Calculated properties

interstitial carbon close to the interface of Al₂O₃ with the (0001) face of 4H-SiC, depth 4.4 Å in 4H-SiC, interface 1, (0001) Si-face 4H-SiC against Al₂O₃, 1 C + 2 Si coordinated (charge +2), 1 C + 3 Si coordinated (charge -2) / hybrid DFT (HSE06) (remark: one site in one model; this method missed its lab check) / isotropic C-13 hyperfine coupling of the atom with the largest spin density, charge state +1: 24.4 MHz
diffusion of subsurface N toward the Si-terminated tetragonal WSi₂(112) surface, N overlayer of areal density 4.8 nm⁻² (4 atoms per cell), most weakly held atom rising from its optimal site 2.15 to 4.3 Å beneath the surface to its optimal site no more than 2.15 Å beneath it, remainder left adsorbed / RPBE on rescaled rev-vdW-DF2 geometries (remark: not checked against measurements) / zero-point-exclusive overall barrier height: 0.62 eV
hexagonal Ti₅Si₃ (space group P6₃/mcm, #193), vacancy-mediated migration of magnesium, substituting for Ti, as a complex with a vacant Ti site / PBEsol on r²SCAN geometries (remark: not checked against measurements; a structure wasn't relaxed in its final electronic state; activation energies built on it missed their lab check) / energy barrier for migration parallel to [001]: 2.84 eV / upper bound on the 3D migration barrier: 3.32 eV / energy of the highest solute–vacancy exchange transition state above the lowest-energy solute–vacancy pair: 1.56 eV
pristine RuO₂(110), ordered monolayer of the carboxylic acid C13H26O2 (R-COOH → RCOO* + H*, R = dodecyl, H* on a surface anion), coverage 5.1 molecules nm⁻², 2 per surface cell / r²SCAN+rVV10 on rev-vdW-DF2 geometries (remark: this kind of calculation missed its lab check; r2SCAN+rVV10's magnetism here may be an artefact; such changes were mostly too negative; not every molecule is bonded to the surface; protons moved, so the layer isn't quite the equation's product; without spin, though the layer may be magnetic) / overlayer-induced change in work function ΔW: -1.21 eV
In-Ga-Zn oxide (amorphous, 1:2:1 metal atomic ratio), Zn atom (bonded to 4 O; 3.12 Å from the defect) at an O vacancy holding two H (charge +2; as one H on metal and a hydroxyl; the missing O was bonded to 2 Ga and 1 Zn; nearest metals Ga at 1.7 Å, Zn at 2.1 Å, Ga at 2.9 Å, Ga at 3.1 Å and Zn at 3.3 Å) / HSE06 on r²SCAN geometries (remark: such values missed their lab check; a learned potential made the glass; includes a lasting rearrangement of the glass) / zinc-67 quadrupolar coupling C_Q: 44.0 MHz
amorphous In-Ga-Zn oxide (In:Ga:Zn = 10:1:1), In atom (bonded to 5 O; 3.66 Å from the defect) at an O vacancy (charge +2; the missing O was bonded to 3 In and 1 Ga; nearest metals Ga at 2.0 Å, In at 2.3 Å, In at 2.4 Å, In at 2.9 Å and In at 3.5 Å) / DFT (r2SCAN) (remark: not checked against measurements; a learned potential made the glass; includes a lasting rearrangement of the glass; without the cell's charged background, about 0.2 eV higher per unit of positive charge; with the core hole its sign may differ) / initial-state ΔBE(In 1s) vs. the In mean in the defect-free film: 0.00 eV / initial-state ΔBE(In 1s) vs. the same atom without the defect: 0.04 eV
CoSi2 (space group Fm-3m), free-standing 1.94 nm diameter [110] nanowire, 89 atoms per repeat, as Co30Si59 / DFT (r2SCAN) (remark: not checked against measurements) / excess energy with respect to bulk at 0 K with metallic cobalt as the reference for surplus atoms: 0.329 eV per atom / surface energy per nominal area at 0 K (excess atoms referenced to Co metal): 2.05 J m-2
amorphous HfO₂ slab, bare before 2.5 HF per nm² were added, recoil ejection of OH from the surface, recoil group: whole OH, direction: outward normal, O-Hf bonds to surface: 3, depth of group's O below highest atom: 1.76 Å, cell: 1.19 nm², temperature: 0 K / r²SCAN+rVV10 on r²SCAN geometries (remark: not checked against measurements; a learned potential made the glass) / frozen-fragment dissociation energy for loss of neutral OH: 6.44 eV
HfZrO₄ (space group Pc, #7), fluorine–tungsten complex (F_O–W_Hf), polar orthorhombic phase, Hf and Zr in alternate (001) planes, charge +1, spin 1, on the O site with 2 Hf and 1 Zr at a mean 2.11 Å, about C1 symmetry, nucleus: O with 1 W at 2.07 Å, 2 Zr at 2.15 to 2.28 Å and 1 Hf at 2.23 Å, 2.07 Å from the atom with the most spin / r²SCAN on HSE06 geometries / N↑ − N↓ in the atom's Voronoi cell: 0.067 electrons
inward diffusion of F at the W(100) surface, 1.2 F atoms/nm², from its most stable site up to 2.15 Å deep to that 2.15 to 4.3 Å deep / r²SCAN+rVV10 + harmonic transition-state theory on rescaled rev-vdW-DF2 geometries and vibrations (remark: not checked against measurements) / log₁₀ k (T = 200 °C, k in s⁻¹): 3.6 / log₁₀ k (T = 300 °C, k in s⁻¹): 5.0 / log₁₀ k (T = 400 °C, k in s⁻¹): 6.0
hexagonal BN, carbon–silicon complex (C_B–Si_B), at the measured lattice, charge +1, spin 1/2, about C1 symmetry, nucleus: Si with 3 N at 1.68 to 1.74 Å, part of the defect and with the most spin / hybrid DFT (HSE06) / N↑ − N↓ in the atom's Voronoi cell: 0.572 electrons / s-projected spin magnetization within the atom's PAW sphere: 0.100 electrons / l = 1 component of the spin population in the atom's PAW sphere: 0.178 electrons / integrated d spin density inside the atomic PAW sphere: 0.011 electrons
bond scission of adsorbed NH₂NH that gives NHNH* and H* on iridium (100) / rev-vdW-DF2 (remark: this method missed its lab check) / intrinsic activation energy of the surface step, from the adsorbed reactant: 0.70 eV
amorphous In-Ga oxide (In:Ga = 2:1), O atom (bonded to 3 In at 2.05 to 2.15 Å), defect-free, quenched sample 7 / LAK on r²SCAN geometries (remark: such values missed their lab check; a learned potential made the glass) / ¹⁷O quadrupole coupling constant (C_Q): 3.40 MHz
reaction CH4* → CH3* + H* on Ru/Si-terminated CsCl-type RuSi(110) precovered with 8.2 CH3 per nm², periodic surface cell of 0.97 square nanometres / r²SCAN+rVV10//rev-vdW-DF2 (remark: not checked against measurements; the surface itself rearranges; the layer rearranges into a higher form than its reference, and a lower one may exist) / reaction energy for separately adsorbed reactants and products: 1.60 eV
H₂O + Al(OH)₂(NHAlF₂(H₂O))(H₂O) → Al(OH)₂(NH₂)(H₂O) + AlF₂(OH)(H₂O) in aqueous solution, purely implicit solvation in pure water, undissociated molecules at 1 M / r²SCAN-D4/SMD//B3LYP-D4 (remark: checked against only a few measurements) / Gibbs free energy change for the reaction at 25 °C: -28.4 kJ mol⁻¹
In-Ga-Zn oxide (amorphous, 3:1:1 metal atomic ratio), In atom (bonded to 5 O; 3.24 Å from the defect) at an O vacancy (charge +2; the missing O was bonded to 1 In, 1 Ga and 1 Zn; nearest metals In at 2.1 Å, Ga at 2.1 Å, Zn at 2.4 Å, In at 3.2 Å and Ga at 3.3 Å) / LAK on r²SCAN geometries (remark: such values missed their lab check, which had only other elements; a learned potential made the glass) / ¹¹⁵In NMR quadrupolar coupling parameter C_Q: -143 MHz